Calculated properties

cubic PtIn$_{2}$ (Fm-3m, no. 225), (111) in-plane biaxial strain of -1.2% by HSE06 => softest optical mode frequency at q = 0 (negative if unstable) 135.9 cm⁻¹